{"compound": "nitrogen substituting for oxygen in amorphous indium gallium zinc oxide (In:Ga:Zn = 2:2:1)", "system": "on a threefold O site with Ga (1.83, 1.99 Å) and In (2.14 Å) neighbors in the defect-free host, Fermi energy at the conduction band edge, with respect to ½N2 and ½O2", "method": "DD-PBE0", "remark": "a learned potential made the glass; not checked against measurements, and a related check on crystals missed; one site in one model", "E^f (q = +1) [eV]": 6.27, "E^f (q = -1) [eV]": 3.54}
{"compound": "silicon-I", "system": "Ag_Si–H_i complex, charge -1, Cs symmetry, local vibrational mode: the 2nd highest of 2", "method": "r2SCAN", "mode kinetic energy fraction on the defect H": 0.97, "kinetic energy distribution (KED) fraction for one silicon atom 1.55 Å from the defect's hydrogen": 0.02, "angle of the mode eigenvector to a ⟨111⟩ axis at the defect's hydrogen atom [deg]": 6}
{"compound": "clean TiN(100)", "system": "reaction WF6 → WF6* (between the inhibitors) at a full inhibitor layer of aniline (bound by aniline → C6H6N* + ½ H2; 4.5 per nm²), less one molecule per cell,, surface cell area 1.78 nm²", "method": "rev-vdW-DF2//r²SCAN+rVV10", "remark": "not checked against measurements; the adsorbed precursor is ionized, so this holds only at about one per cell; the top may be a constrained point on the way into the layer", "activation barrier relative to the adsorbed state [eV]": 0.28}
{"compound": "amorphous InGaZnO4 (cooled at 3 K/ps)", "system": "O atom (neighbours In at 2.05 Å (which has 5 O), In at 2.06 Å (4 O), In at 2.17 Å (5 O); 3.0 Å from the defect) at an O vacancy (charge +2; the missing O was bonded to 2 In, 1 Ga and 1 Zn; nearest metals In at 2.4 Å, In at 2.5 Å, Zn at 2.5 Å, Ga at 2.9 Å and Ga at 3.4 Å), 1 eV broadening, energy scale calibrated to ZnO's measured peak", "method": "r²SCAN with a full core hole", "remark": "not checked against measurements; a learned potential made the glass", "O K-edge absorption cross section at the 1st of 2 peaks [Mb]": 1.06, "σ_abs at O K-edge peak 2 of 2 [Mb]": 0.80}
{"compound": "W (110), bare", "system": "reaction MoCl5 → MoCl4* + Cl* at a full inhibitor layer of 1,3-dimethylimidazol-2-ylidene (bound by IMe → C5H7N2* + ½ H2; 3.4 per nm²), less one molecule per cell,, surface cell area 1.48 nm²", "method": "optB88-vdW//r²SCAN+rVV10", "remark": "not checked against measurements; an unconfirmed saddle", "ΔETS (vs. separated reactants) [eV]": -4.96, "change in transition-state energy due to the inhibitor (inhibited − uninhibited, most favorable site on each) [eV]": 1.04}
{"compound": "gaseous Ni(OH)(acac)", "system": "name: (acetylacetonato)(hydroxo)nickel", "method": "PBE0-D3(BJ)//ωB97X-D3(BJ)", "remark": "not checked against measurements; a ground state's spin is unsure", "adiabatic ionization potential [eV]": 8.45}
{"compound": "detachment of CH3N(CH3)CH2CHN(CH3)CH3 from the Co adatom of Co(CH3N(CH3)CH2CHN(CH3)CH3)* on Co(0001), with CH3N(CH3)CH2CHN(CH3)CH3 remaining on the surface", "method": "rev-vdW-DF2", "remark": "this method missed its lab check", "forward activation barrier from the adsorbed reactant [eV]": 0.93}
{"compound": "beta-silicon nitride", "space_group": "P63/m", "system": "P_Si–P_Si complex, defect charge -1, electron spin 1/2, point symmetry ~C1", "method": "HSE06", "remark": "this charge is never the stable one", "integrated spin density summed over all N sites [electrons]": 0.32, "integrated spin density summed over all P sites [electrons]": 0.58, "integrated spin density summed over all Si sites [electrons]": 0.11}
{"compound": "one lithium atom on an unsupported 1T-HfSe2 monolayer with two selenium vacancies, one on each side, at the closest possible distance", "system": "at the saddle point for penetration through the sheet", "method": "r²SCAN+rVV10", "perpendicular distance from the mid-plane of the sheet [Å]": 0.00, "Bader charge on the Li atom [e]": 0.89, "shortest lithium–hafnium distance [Å]": 2.90, "deformation energy, E_def, of the 2D sheet [eV]": 0.86}
{"compound": "O-deficient Sc-doped monoclinic ZrO2 (P21/c), 6.25% of cations replaced by Sc, 1.56% of O sites vacant to balance the dopant and 1.56% more vacant and uncompensated", "system": "σ = 0, single SQS configuration, Zr30Sc2O62", "method": "r²SCAN+rVV10", "mean atomic charge of Sc from Bader analysis [e]": 2.11, "mean atomic charge of Zr from Bader analysis [e]": 2.64, "mean atomic charge of O from Bader analysis [e]": -1.34}
{"compound": "hydrogen-passivated Si0.5Ge0.5(100)-2×1 surface (one H on each dimer atom)", "method": "r²SCAN on r²SCAN+rVV10 geometries", "remark": "one random arrangement of the alloy", "ε∞,⊥ (thin-slab center, field along the surface normal)": 12.3}
{"compound": "gaseous NbO2Cl⁺", "system": "doublet, cation of: chlorodioxoniobium", "method": "ωB97X-D3(BJ)", "q_Hirshfeld(Nb) [e]": 1.30, "lowest O Hirshfeld atomic charge [e]": -0.20, "most positive oxygen Hirshfeld atomic charge [e]": -0.08, "q_Hirshfeld(Cl) [e]": -0.01, "Hirshfeld spin population on the Nb atom": -0.10, "lowest Hirshfeld spin population (Nα − Nβ) on one O atom": 0.20}
{"compound": "splitting of the B(OH)2-OSi(OH)3 cluster (borosilicate glass model) at its B-O linkage by HF with H3O⁺ participation in aqueous medium", "system": "3 more waters included explicitly, 1 mol dm⁻³ etchant with its components already associated, proceeds associatively, not by the lowest path found", "method": "r²SCAN-D4/SMD//B3LYP-D4", "remark": "this method missed its lab check", "free energy of activation ΔG_act (25 °C, max. rise from reactants or any prior minimum) [kJ mol⁻¹]": 42.7}
{"compound": "amorphous indium gallium zinc oxide with an atomic ratio of In:Ga:Zn = 4:2:3", "system": "O atom (bonded to 2 In, 1 Ga and 1 Zn; 2.47 Å from the defect) at an O vacancy holding one H (charge +1; as H on metal; the missing O was bonded to 2 In and 2 Zn; nearest metals Zn at 1.8 Å, Zn at 1.9 Å, In at 2.0 Å, In at 2.6 Å and In at 3.7 Å)", "method": "r2SCAN", "remark": "not checked against measurements; a learned potential made the glass; without the cell's charged background, about 0.2 eV higher per unit of positive charge; with the core hole its sign may differ", "initial-state contribution to the O 1s binding energy shift from the average over O atoms in the defect-free film [eV]": 0.22, "initial-state ΔBE(O 1s) vs. the same atom without the defect [eV]": 0.43}
{"compound": "MoF2 adsorbed on the Mo (111) facet", "method": "rev-vdW-DF2", "net Bader charge of the adsorbate [e]": -0.87, "adsorbate-induced work function change, one adsorbate per 1.2 nm² [eV]": 0.43, "highest harmonic vibrational frequency of the adsorbate [cm-1]": 443}
{"compound": "amorphous In-Ga-Zn oxide (In:Ga:Zn = 4:1:1)", "system": "Ga atom (bonded to 4 O; 3.73 Å from the defect) at interstitial H (charge +1; as a hydroxyl; nearest metals Zn at 2.2 Å, Zn at 2.3 Å, In at 2.7 Å, In at 2.7 Å and In at 2.8 Å)", "method": "r2SCAN", "remark": "not checked against measurements; a learned potential made the glass; includes a lasting rearrangement of the glass; without the cell's charged background, about 0.2 eV higher per unit of positive charge; with the core hole its sign may differ", "initial-state contribution to the Ga 1s binding energy shift from the average over Ga atoms in the defect-free film [eV]": 0.14, "initial-state ΔBE(Ga 1s) vs. the same atom without the defect [eV]": 0.16}
{"compound": "7 at.% F-doped silica glass (SiOF) modeled as Si36F8O68", "system": "reaction Si-F + HCl → Si-Cl + HF of one molecule with one Si-F bond, one site selected as typical, initial bond length 1.57 Å, attacked Si linked to 1 F and 3 O, leaving-group F to 1 Si", "method": "r²SCAN on r²SCAN+rVV10 geometries", "remark": "the same calculation in r2SCAN+rVV10 missed its lab check on reaction energies; the glass is a bond-switching model", "reaction energy (relative to the gas-phase molecule and pristine glass, by-product in the gas phase, negative if exothermic) [eV]": 0.77}
{"compound": "Q³ α-cristobalite SiO2(101) surface (4.9 SiOH nm⁻²)", "system": "band of the bend of OH bonded to Hf and Si (one mode per cell) at the reacting site after the step O-H* + HfBr4 → O-HfBr3* + HBr, 1.6 nm² surface cell", "method": "PBEsol", "remark": "not checked against measurements; the product may have lower forms", "out-of-plane IR intensity per cell [km/mol]": 110}
{"compound": "tetragonal (P42/nmc) ZrO2 with Ce on 12.5% of the cation sites, with the dopants clustered on neighbouring sites", "system": "stress-free, Zr28Ce4O64 cell", "method": "r2SCAN", "remark": "not checked against measurements", "one third of the trace of the optical dielectric tensor": 5.32}
{"compound": "amorphous gallium-zinc oxide (1:1 Ga:Zn)", "system": "O atom (bonded to 3 Zn at 1.84 to 1.94 Å), quenched structure 1, no defects", "method": "HSE06 on r²SCAN geometries", "remark": "such values missed their lab check; a learned potential made the glass", "¹⁷O quadrupolar coupling constant C_Q [MHz]": 4.35}
{"compound": "gas-phase reaction ZnH(SiH3) → Zn + SiH4", "method": "transition-state theory on ωB97M(2)//PBE0-D3(BJ)", "remark": "not checked against measurements", "common logarithm of the unimolecular rate coefficient in the high-pressure limit (s⁻¹), 200 °C": -17.2, "common logarithm of the unimolecular rate coefficient in the high-pressure limit (s⁻¹), 300 °C": -11.8, "common logarithm of the unimolecular rate coefficient in the high-pressure limit (s⁻¹), 400 °C": -8.0}
{"compound": "reaction Ru(tmm)(CO)3* + O* → Ru(CH2C(CH)CH2)(CO)3* + OH* on Ru(0001) precovered with 5.0 O per nm²", "system": "1.59 nm² cell, tmm: trimethylenemethane", "method": "rev-vdW-DF2", "r(C···H) of the scissile bond in the transition structure [Å]": 1.53, "H···O distance in the TS geometry (bond making) [Å]": 1.24, "ν_imag of the transition state (magnitude, slab frozen) [cm-1]": 1471, "net Bader charge of the adsorbate at the transition state [e]": -1.39, "ZPE correction to the forward barrier [eV]": -0.11}
{"compound": "gas-phase dissociation Rh(hfac)(C2H4)2 → Rh(C2H4)2 + hfac", "system": "hfac: hexafluoroacetylacetonato", "method": "ωB97M-V//ωB97X-D3(BJ)", "remark": "not checked against measurements", "BDE(0 K) [eV]": 4.00}
{"compound": "clean Al0.5Ga0.5As (110) facet", "system": "reaction AsH3(g) → AsH2* + H* (dissociative adsorption; AsH2 goes to the Ga atom and H to the As atom) at two bonded surface atoms (bare Ga and bare As), 1.36 nm² supercell", "method": "r²SCAN+rVV10", "remark": "one random arrangement of the alloy", "ZPE(TS) − ZPE(adsorbed state) [eV]": -0.10, "ZPE correction to the transition state energy, referenced to the separated reactants [eV]": -0.04, "ΔE_ZPE of adsorption, prior to reaction [eV]": 0.06, "change in zero-point energy from the separated reactants to the product [eV]": 0.04}
{"compound": "4H-silicon carbide", "space_group": "P63mc", "system": "O_i, 4H polytype, charge 0, Cs symmetry, atom: the defect's O, with 1 C and 2 Si as neighbours", "method": "r2SCAN", "ωE (stiffest axis, all other atoms clamped) [cm-1]": 1050, "ν̃_E (intermediate-stiffness axis, all other atoms fixed) [cm-1]": 498, "lowest principal Einstein frequency of the atom with the rest of the lattice held fixed [cm-1]": 238}
{"compound": "amorphous indium gallium zinc oxide with an atomic ratio of In:Ga:Zn = 1:3:2", "system": "Ga atom (neighbours O at 1.82, 1.86 and 1.93 Å; H at 1.55 Å; nearest metal Ga at 3.20 Å; 1.55 Å from the defect) at an O vacancy holding one H (charge -1; as H on metal; the missing O was bonded to 2 Ga and 1 Zn; nearest metals Zn at 1.2 Å, Ga at 1.8 Å, Ga at 2.2 Å, Zn at 3.1 Å and Zn at 3.6 Å)", "method": "HSE06 on r²SCAN geometries", "remark": "such values missed their lab check; a learned potential made the glass; metals trap two of the electrons, and in HSE06 such forms are almost never as stable as charge +1; includes a lasting rearrangement of the glass; the sign means little, as η is near 1", "quadrupole interaction constant C_Q of the ⁷¹Ga nucleus [MHz]": -29.5, "quadrupole asymmetry parameter η": 0.90}
{"compound": "[HfCl(OH)4(H2O)]− in water", "system": "octahedrally coordinated, singlet spin state", "method": "B3LYP-D4/C-PCM with no outer waters", "Hf-Cl distance [Å]": 2.647, "minimum hafnium–oxygen bond length to an OH ligand [Å]": 2.022, "Hf–OH bond length (max) [Å]": 2.060, "Hf–Ow bond distance [Å]": 2.377}
{"compound": "gas-phase ion-pair formation e⁻ + Zn(CH2Ph)Cl → ZnCl⁻ + CH2Ph⁺ + e⁻", "method": "r²SCAN-D4//ωB97X-D3(BJ)", "remark": "not checked against measurements", "0 K thermochemical threshold energy [eV]": 7.72}
{"compound": "aqueous cleavage of the Ge-Si bond of Ge(OSiH3)2(SiH3)-SiH3 (a cluster model of SiGe under its native oxide) by F⁻", "system": "3 additional explicit H₂O, etchant at 1 mol L⁻¹, associative reaction path", "method": "ωB97M-V/C-PCM//B3LYP-D4", "remark": "this method missed its lab check; in ωB97M-V/SMD it lies below a neighboring minimum, so is no barrier from that side", "Gibbs free energy of TS3 (H transfer) relative to the separated reactants at 25 °C [kJ mol⁻¹]": 113.5}
{"compound": "Pd3Pb", "space_group": "Pm-3m", "system": "geometry optimized at the r²SCAN level", "method": "PBEsol", "product of bulk resistivity and electron mean free path, ρ₀λ, for constant mean free path [×10⁻¹⁶ Ω m²]": 71.5}
{"compound": "wurtzite AlN", "space_group": "P63mc", "system": "Ge on N's site, in its lowest form at each charge", "method": "HSE06", "remark": "not checked against measurements", "relaxation volume in charge state 0 [Å³]": 18.5, "formation energy sensitivity to equibiaxial tensile strain in the (001) plane for the defect with charge 0, ∂E_form/∂ε [meV/%]": -334, "strain derivative of the defect formation energy for uniaxial stress along [100] (tensile strain positive), charge state 0, minimum over defect orientations [meV/%]": -159, "dE_f/dε for uniaxial stress ∥ [100] (ε > 0 in tension, q = 0, max. over orientations) [meV/%]": -98}
{"compound": "wz-GaN with a cation-site B concentration of 6.25%", "system": "zero pressure, single Ga45B3N48 SQS realization, uniform (no nucleation or domain walls) switching through the layered hexagonal structure", "method": "r²SCAN+rVV10", "remark": "this method missed its lab check; real films switch at far lower fields", "Ec (intrinsic, max. path slope, forward) [MV/cm]": 38.4, "intrinsic coercive field from the maximum slope of the switching path, backward [MV/cm]": 38.5}